First-principles data

tetragonal Ti₂Ir₉Ni (P4/mmm), neutral vacancy on the Ni sublattice (V_Ni), 48-atom cell
functional: TM
density of states N(E) averaged over approximately EF ± 0.4 eV: 0.928 states/eV per atom

B-Nb₂O₅, Y at the Nb position (Y_Nb), 8.33% Y
functional: PBEsol
net μ_spin per cell: 1.942 Bohr magnetons
highest spin moment of any atom: 0.613 Bohr magnetons